Calculated properties

Compound; Symmetry; Case; Method; Volume [Å³/atom]
Na2Mg2CTe; Pmm2; -; GGA-PBEsol; 23.9
Zn3S2Te; I-4m2; -; PET-OMAD-S (machine-learned potential); 21.9
AsTaO4; Cmmm; under 1.5 GPa; GGA-PBEsol; 11.9
BaTlSiH; P3m1; -; PET-OMat-S (machine-learned potential); 24.7